DFT results

gas-phase reaction TeEtCl → TeCl + Et; r²SCAN-D4//PBE0-D3(BJ) (remark: spin-orbit coupling is treated only roughly); bond dissociation enthalpy at 298 K: 193.6 kJ/mol